When β-WB (under uniaxial strain of +1.2% in the [010] direction) is calculated with r²SCAN+rVV10, the DOS within ~0.2 eV of E_F is 0.381 states/eV per atom and the mean Fermi speed is 6.930 10⁵ m/s.